First-principles data

formula & symmetry & case & method & remark & ρλ figure of merit for c-axis transport [10⁻¹⁶ Ω m²] \\
\hline
trigonal B3N2As & P3m1, trigonal & at p = 2 GPa & r2SCAN meta-GGA & - & 51.50 \\
rhombohedral Ti2Au2C & R-3m, rhombohedral & - & r2SCAN meta-GGA & - & 26.56 \\
hexagonal Sc2O & P63mc, hexagonal & same cell size and shape as Sc2N & DFT (PBEsol) & - & 15.64 \\
tetragonal CaZnAgSi2 & I-4m2, tetragonal & - & r2SCAN meta-GGA & - & 20.51 \\
tetragonal CaPtLi2 & P4/mmm, tetragonal & - & r2SCAN meta-GGA & - & 12.99 \\
tetragonal Zr2InZn & P4/mmm, tetragonal & - & DFT (PBEsol) & doubtful & 30.51 \\
CaAg2Si2 & I4/mmm & - & DFT (PBEsol) & - & 11.59 \\
tetragonal SrSn2 & I41/amd, tetragonal & - & r2SCAN meta-GGA & - & 20.27 \\
trigonal AuCuGa & P3m1, trigonal & - & DFT (PBEsol) & - & 10.77 \\
tetragonal Hf4ZnP & I422, tetragonal & - & r2SCAN meta-GGA & - & 12.43 \\
hexagonal Ca2PdZnP2 & P-6m2, hexagonal & - & r2SCAN meta-GGA & - & 34.46 \\
AuZn2Ga & R3m & - & r2SCAN meta-GGA & - & 10.75 \\
tetragonal Zn2Sc2Zr & I4/mmm, tetragonal & - & r2SCAN meta-GGA & - & 28.90 \\
Hf2Co & I4/mcm & - & r2SCAN meta-GGA & - & 15.56 \\
trigonal MgYSiGe2 & P3m1, trigonal & same cell size and shape as MgYGaGe2 & r2SCAN meta-GGA & - & 30.86 \\
tetragonal Mo4CoSi & I422, tetragonal & - & r2SCAN meta-GGA & - & 13.89 \\
tetragonal Ca2LaAlN & P4/mmm, tetragonal & - & r2SCAN meta-GGA & - & 14.19 \\
HfGaSe & P4/nmm & - & r2SCAN meta-GGA & - & 89.90 \\
tetragonal Nb3Zn2 & I4/mmm, tetragonal & same cell size and shape as Nb3Au2 & r2SCAN meta-GGA & - & 13.30 \\
LaY2ZrO & P4/mmm & - & r2SCAN meta-GGA & - & 10.35 \\
tetragonal Ta2TiMo3 & P4/mmm, tetragonal & - & r2SCAN meta-GGA & - & 6.452 \\
tetragonal AgAuSn4 & P4/mmm, tetragonal & - & r2SCAN meta-GGA & - & 9.324 \\
hexagonal ScNiSn & P63mc, hexagonal & - & r2SCAN meta-GGA & - & 9.049 \\
V2SiSb3 & P-4m2 & on the lattice of Ti2SiSb3 & DFT (PBEsol) & - & 30.45 \\